First-principles data

## one scandium atom on free-standing graphene with a six-atom hole (one ring) whose 6 rim atoms each carry one fluorine atom, at the transition state for passing through
r2SCAN+rVV10 results
E_def(sheet): 2.51 eV

## Ca adatom on a free-standing 1H-MoSe₂ monolayer with a V_Se2 column vacancy (top and bottom Se of the same column missing), at the transition state for passing through
r2SCAN+rVV10 results
E_def(sheet): 3.84 eV

## one Bi atom on free-standing monolayer 1H-MoTe2 with O in place of one Te of the upper face, at the transition state for passing through
r2SCAN+rVV10 results
E_def(sheet): 5.20 eV

## single S atom on suspended monolayer h-BN with a tetravacancy formed by removing one N and its three nearest neighbours, its 6 edge atoms substituted by O, at the transition state for passing through
r2SCAN+rVV10 results
remark: a lower path may be missing
sheet distortion energy ΔE_dist: 0.16 eV
magnetic moment from the integrated net spin density: 2 μB

## one cesium atom on an unsupported 1H-WS₂ monolayer with two neighbouring sulfur vacancies on the upper side, at the transition state for passing through
r2SCAN+rVV10 results
E_def(sheet): 9.32 eV

## one Hf atom on free-standing monolayer 1H-MoTe2 with one Te vacancy in the upper face, at the transition state for passing through
r2SCAN+rVV10 results
E_def(sheet): 3.03 eV

## single HF molecule on free-standing monolayer hexagonal BN with a four-ring, pyrene-like nanopore of 16 missing atoms, rimmed by 10 atoms each with one H, the relaxed defect's two sides differ, and one is called the upper, at the transition state for passing through
r2SCAN+rVV10 results
sheet distortion energy ΔE_dist: 0.04 eV
magnetic moment from the integrated net spin density: 0.00 μB